Simulation summary

- Fr2LiEuAt6 in Fm-3m, 151Eu Mössbauer spectrum: r2SCAN+rVV10 isomeric shift of Eu referred to EuF3 -5.7 mm/s, Mössbauer quadrupole coupling of europium 0.11 mm/s